First-principles data

Compound & Space group & System & Functional & Result & experiment \\
\hline
LuCo2Ge2 & I4/mmm & - & PBEsol & lowest zone-center optical phonon frequency (negative if imaginary) 106.3 1/cm & - \\
Hf$_{3}$Si$_{2}$ & P4/mbm, No. 127 & (001) plane strained biaxially by +1%, remaining dimensions unchanged & MS-PBEl & electronic density of states near the Fermi level (within about 0.2 eV) 0.709 states/eV per atom; strain energy 3.762 meV atom⁻¹; direction-averaged in-plane stress σ$_{ip}$ (positive for tension) 3.470 GPa & - \\
GeSi$_{2}$ & I$\bar{4}$m2, No. 119 & under biaxial strain of -2% in the (001) plane & LDA & calculated smallest valence-to-conduction band gap at the same k-point 0.624 eV & - \\
A15 Nb$_{3}$Au & - & - & PET-OMAD-S (machine-learned potential) & longitudinal wave velocity of the polycrystalline aggregate 4.700 km s⁻¹; polycrystalline shear wave velocity 2.201 km s⁻¹; Debye characteristic temperature from elastic data 285.2 K & Debye temperature = 280 K (A15, calorimetric) \\